DFT results

nickel disilicide (NiSi2) (space group Fm-3m), random distribution of Pt on the Ni sublattice, c = 12.1/100 per lattice site, or 36% relative to Ni sites only by r2SCAN on PBEsol geometries -> density of states at the Fermi level 0.25 states/(eV atom)
Ge(100)-(2×1), with one SH and one H on each dimer, and every SH on the same side of the row, band of the S-H stretch of weakly hydrogen-bonded SH bonded to Ge (one mode per cell) at the reacting site before the step S-H* + SiMe3(NMe2) → S-SiMe3* + HNMe2, 1.3 nm² cell by rev-vdW-DF2 (remark: not checked against measurements) -> infrared intensity (per cell, field normal to the surface) 0.1 km/mol
indium gallium oxide (amorphous, 2 In per 1 Ga), In atom (bonded to 5 O; 2.49 Å from the defect) at interstitial H (charge +1; as a hydroxyl; nearest metals In at 2.5 Å, In at 2.5 Å, In at 2.8 Å, In at 3.0 Å and In at 3.1 Å) by r²SCAN (remark: such values missed their lab check, which had only other elements; a learned potential made the glass; the sign means little, as η is near 1) -> quadrupole coupling C_Q of ¹¹⁵In 106 MHz, field-gradient asymmetry η 0.98
MoO2Cl2/CH3-covered tetragonal MoSi2(112) (Si-terminated, 6.5 CH3/nm²), cell cross-section 1.24 nm^2 by RPBE//rev-vdW-DF2 (remark: the same calculation in rev-vdW-DF2 missed its lab check on clean surfaces; the surface itself rearranges; the layer rearranges into a higher form than its reference, and a lower one may exist; it may split as it lands; an adsorbed state may be short-lived; the layer has a lower arrangement that the search missed; may include a further rebuilding of the surface) -> change in adsorption energy from the clean surface (positive if weaker) 1.39 eV
gallium zinc oxide (amorphous, 2 Ga per 1 Zn), O atom (bonded to 2 Ga and 1 Zn; 3.64 Å from the defect) at an O vacancy holding two H (charge +2; as one H on metal and a hydroxyl; the missing O was bonded to 2 Ga and 1 Zn; nearest metals Ga at 1.7 Å, Zn at 2.0 Å, Ga at 2.5 Å, Zn at 2.9 Å and Ga at 3.1 Å) by r²SCAN (remark: such values missed their lab check; a learned potential made the glass; includes a lasting rearrangement of the glass) -> quadrupole coupling C_Q of ¹⁷O 5.61 MHz, field-gradient asymmetry η 0.32
vitreous Na2Si2O5, one N2 molecule by transition-state theory on r2SCAN on r2SCAN+rVV10 geometries (remark: not checked against measurements; a learned potential made the glass; uncertain by an order of magnitude or more; a real film may be far more permeable; in some cells a lower path may be missing, or what the saddle joins is unconfirmed, or the barrier is only a lower bound for its path, or one of the path's saddles is unconfirmed, so the barrier may be too low) -> log10 of the permeability in mol/(m s Pa) (dilute gas, 25 °C, median over 5 cells) -44.6, log10 of the permeability in mol/(m s Pa) (dilute gas, 200 °C, median over 5 cells) -33.7, log10 of the permeability in mol/(m s Pa) (dilute gas, 400 °C, median over 5 cells) -28.2
amorphous-phase In2O3, In atom (bonded to 5 O; 3.55 Å from the defect) at an O vacancy holding one H (charge +1; as H on metal; the missing O was bonded to 4 In; nearest metals In at 2.1 Å, In at 2.1 Å, In at 2.4 Å, In at 2.5 Å and In at 3.5 Å) by r²SCAN (remark: not checked against measurements; a learned potential made the glass; without the cell's charged background, about 0.2 eV higher per unit of positive charge; with the core hole its sign may differ) -> initial-state In 1s binding-energy shift (relative to its element's mean in the defect-free film) -0.06 eV, initial-state In 1s binding-energy shift (relative to the same atom without the defect) 0.00 eV
Langmuir–Hinshelwood step MoO2Br2* + Si* → MoO2Br* + SiBr* on Si-precovered (17.7 Si per nm²), Si-terminated Mo3Si(110), cell cross-section 1.35 nm^2 by harmonic transition-state theory on optB88-vdW//rev-vdW-DF2 (remark: the same calculation in rev-vdW-DF2 missed its lab check on clean surfaces' barriers; the surface itself rearranges; the layer rearranges into a higher form than its reference, and a lower one may exist; the search may have missed a lower arrangement of the layer; a lower path, on which other bonds change too, may exist) -> log10 of the backward rate constant in s⁻¹ (300 °C, per site at unit coverages) 5.3